Calculations on GeNb3S6 in P6322 with DFT (r2SCAN) yield a formation energy from the elements of -1.12 eV/atom. With DFT (r2SCAN), we obtain for tetragonal ScPd7Si2 in I4/mmm an unscreened Drude plasma energy of 4.04 eV, a minimum principal-axis bare plasma energy ħω_p,min of 3.82 eV, a total solar absorptance of an opaque surface of 43 %, a visible light transmittance of a 10 nm film of 18 %, a hyperbolic bandwidth of 0.00 eV and an absorptive part ε2 of the interband dielectric function averaged from 800 to 2500 nm of 28. Calculations on orthorhombic EuNpN3 in Imma with DFT (r2SCAN) yield a plasma frequency of 1.38 eV, an rms band velocity at the Fermi level of 0.98 ×10⁵ m/s, a bulk resistivity × electron mean free path of 29.6 ×10⁻¹⁶ Ω m², a minimum plasma frequency of 1.20 eV, a maximum plasma frequency of 1.62 eV and a resistivity–mean free path product along the best axis of 21.3 ×10⁻¹⁶ Ω m². Calculations on triclinic Ba5Pu2O12 in P-1 with DFT (r2SCAN) yield a Pu-projected spin moment magnitude from a calculation with spin-orbit coupling of 1.07 Bohr magnetons. With DFT (r2SCAN), we obtain for La2CdB10O19 in C2 an energy above the ground-state hull of 0.0 meV atom⁻¹, a cohesive energy of 6.68 eV/atom and a density ρ of 4.04 g/cm^3. With DFT (r2SCAN), we obtain for rhombohedral La8Ir4Au in R-3m a lanthanum 5d density of states at the Fermi energy per eV per lanthanum atom of 0.91, a lanthanum 4f density of states at the Fermi energy per eV per lanthanum atom of 0.075, an iridium 5d density of states at the Fermi energy per eV per iridium atom of 0.10 and a gold 5d density of states at the Fermi energy per eV per gold atom of 0.046. Calculations on monoclinic P4O6 in P21/m with r2SCAN+rVV10 yield a dNN(P–O) of 1.64 Å. Calculations on orthorhombic BaPuO3 with DFT (r2SCAN) yield an effective hole mass parallel to a of 2.1 m₀, a hole mass parallel to the c-axis of 2.2 m₀ and a hole effective mass along the b axis of 2.9 m₀. Calculations on Y2CoCuAl4 in Amm2 with DFT (r2SCAN) yield a ρλ along the worst axis of 37.6 ×10⁻¹⁶ Ω m². Calculations on AgAuF4 in C2/c with r2SCAN+rVV10 yield an energy above the ground-state hull of 42 meV atom⁻¹, a cohesive energy of 3.01 eV/atom, a density ρ of 7.79 g/cm^3 and a DFT+SOC formation energy of -1.267 eV/atom. Calculations on cubic Ru3Ge7 in Im-3m with DFT (r2SCAN) yield a number of 4d electrons per ruthenium atom in filled states of 7.5, a band center ε_4d − EF of occupied Ru states of -2.41 eV, a number of 4s electrons per germanium atom in filled states of 1.4, a band center ε_4s − EF of occupied Ge states of -8.19 eV, a number of 4p electrons per germanium atom in filled states of 2.4 and a band center ε_4p − EF of occupied Ge states of -3.40 eV. Calculations on trigonal TlCdTeCl in P3m1 with r2SCAN shifted to the HSE06 gap+SOC yield a calculated energy difference ΔE (absorption onset minus band gap) of 0.02 eV, a threshold energy for direct absorption of 10 per micrometer of 2.91 eV, an α_direct at λ = 589 nm of 0.00 per μm and an ideal PCE at 0.5 μm absorber thickness (direct transitions only) of 17.8 %.